1. SrInN (#129): r2SCAN+rVV10 highest plasma frequency of any direction 4.62 eV, difference between the highest and the lowest plasma frequency 3.04 eV
2. RbNaAu (#62): r²SCAN width of the clear window above the lowest plasmon 0.41 eV, width of the hyperbolic range of photon energy 0.00 eV, chroma C* 27, lightness L* 70, redness a* -3, yellowness b* 26